r2SCAN+U run on trirutile cobalt(II) antimonate, (0 0 1) surface plane, outermost layer a half-occupied layer of CoO₂, subsurface SbO₂ finished: surface energy = 1.69 J/m²